Simulation summary

| Compound | Symmetry | Case | Method | Remark | E$_{form}$ [eV] |
|---|---|---|---|---|---|
| NiO$_{2}$F | C222$_{1}$ | V$_{\mathrm{F}}$[0], vs. pure elements, 32 atoms/cell | r2SCAN | doubtful: the cells may be in different spin or electronic states, so their differences needn't come from the stated change | -0.16 |
| Sn$_{4}$ZrS$_{2}$Se$_{8}$ | P3m1 | V$_{\mathrm{Se}}$[0] (site 5 of 8), vs. pure elements, 45 atoms/cell | r2SCAN | doubtful: it includes the strain energy of another functional's geometry | 1.35 |
| Ag$_{3}$Co$_{5}$ | P2/m | V$_{\mathrm{Co}}$[0] (site 2 of 3), 32-atom supercell, Ag-rich conditions | r2SCAN | doubtful: it includes the strain energy of another functional's geometry | 1.69 |
| Cd6Zn2SSe7 | P3m1 | neutral Cd vacancy (site 4 of 6), 48-atom cell, from the pure elements | HSE06 | doubtful: it includes the strain energy of another functional's geometry | 4.24 |
| In$_{6}$Mg$_{6}$Sr | C2/m | In$_{\mathrm{i}}$[0], vs. pure elements, 26 atoms/cell | PBEsol | doubtful | 0.78 |
| RuI$_{3}$ | P6$_{3}$/mcm | I$_{\mathrm{i}}$[0], 24-atom supercell, I-rich conditions | LDA | doubtful: it includes the strain energy of another functional's geometry | 0.20 |
| SnPb$_{6}$SSe$_{6}$ | Cm | V$_{\mathrm{Se}}$[0] (site 2 of 6), vs. pure elements, 42 atoms/cell | PBEsol | - | 2.15 |
| Ti$_{5}$Ba$_{2}$O$_{9}$ | P4/mmm | V$_{\mathrm{Ti}}$[0] (6-fold site), vs. pure elements, 32 atoms/cell | r2SCAN | doubtful | 7.89 |